1. SnHgS2 (space group Pm): rVV10 average distance from the Hg site to its 3 nearest neighbors 2.858 Å
2. Na2MgSi2O6 (space group R-3): MACE-MPA-0 (machine-learned potential) formation energy from the elements -2.46 eV atom⁻¹